Computed values

Q: What does HISS give for an In-vacancy defect near the interface of pseudomorphically strained In₀.₅Ga₀.₅As on InP(001) (3.7 Å into the InP from interface 1, at a site bonded to 4 P) (remark: one site in one model; a metastable level in HSE06; the defect moves or rebonds away from this site; not converged with the cell's size; the same calculation in HSE06 missed its lab check)?
A: The thermodynamic charge-state transition energy (-1/-2) from the valence band top of In₀.₅Ga₀.₅As is 0.31 eV.

Task: estimate the HISS result for an H interstitial near the Al₂O₃/In₀.₅Ga₀.₅As(110) interface (0.1 Å into the In0.5Ga0.5As from interface 2, the lower (110) face of In0.5Ga0.5As against Al2O3, bonded to 1 As at charge +1, bonded to 1 Ga at charge -1) (remark: one site in one model; one charge is only metastable; its depth differs with its charge; the same calculation in HSE06 missed its lab check).
Answer: thermodynamic charge-state transition energy (+1/0) from the valence band top of In₀.₅Ga₀.₅As 1.33 eV

Task: estimate the hybrid DFT (HSE06) result for an As-vacancy defect near the interface of pseudomorphically strained In₀.₅Al₀.₅As on In₀.₅Ga₀.₅As(001) (0.7 Å into the In0.5Ga0.5As from interface 1, at a site bonded to 1 Al + 1 Ga + 2 In) (remark: one site in one model; one charge is only metastable; the defect moves or rebonds away from this site; not converged with the cell's size; this method missed its lab check).
Answer: thermodynamic charge-state transition energy (-1/-3) from the valence band top of In₀.₅Ga₀.₅As 1.13 eV, thermodynamic transition level (-1/-3), energy below the conduction band edge of In₀.₅Ga₀.₅As -0.61 eV, thermodynamic charge-state transition energy (-1/-3) from the valence band top of In₀.₅Al₀.₅As 1.35 eV, thermodynamic transition level (-1/-3), energy below the conduction band edge of In₀.₅Al₀.₅As -0.02 eV, thermodynamic charge-state transition energy (-2/-3) from the valence band top of In₀.₅Ga₀.₅As 1.07 eV and thermodynamic transition level (-2/-3), energy below the conduction band edge of In₀.₅Ga₀.₅As -0.56 eV